DFT results

At the rVV10 level, triclinic Bi3Sb3S4Te5 [P1] shows a unit-cell parameter a of 4.273 Å, a cell parameter along the b axis of 10.20 Å and a cell length c of 11.27 Å. At the PET-OMat-S (machine-learned potential) level, Ag2Al2S2TeSe [P1] shows an incompressibility of 52 GPa.